* Pb2TeI2 [R-3m], temperature: 300, bands: hse06, carriers: holes, doping: 19: strained cells' stresses (r2SCAN+rVV10) P-wave modulus (AMSET input) 34 GPa
* CaAlTeBr3 [P3m1], temperature: 300, carriers: holes, doping: 19: strained cells' stresses (r2SCAN+D3) P-wave modulus (AMSET input) 32 GPa
* BaCdTe2 [I4/mcm], temperature: 300, carriers: electrons, doping: 19: strained cells' stresses (r2SCAN+rVV10) P-wave modulus (AMSET input) 69 GPa
* Ac2O2Te [I4/mmm], temperature: 300, bands: hse06, carriers: holes, doping: 19: strained cells' stresses (r2SCAN) P-wave modulus (AMSET input) 109 GPa